First-principles data

compound, symmetry, system, method, computed EP at the smallest direct gap [eV]
As4Se5I2, R-3m, -, r2SCAN+rVV10, 0.09
NaCuS, Pnma, -, r2SCAN+rVV10, 1.11
ThTe2Br2, P-1, "gap: HSE06, wavelength: 589, thickness: 500", r2SCAN meta-GGA, 0.25
CsTaN2, I-42d, -, r2SCAN+rVV10, 3.43